DFT results

With DFT-PBE, we obtain for ordered Mg0.5Zn0.5Se [R-3m] (under uniaxial strain of -1% in the [0001] direction) a mean transverse strain of 0.238 %.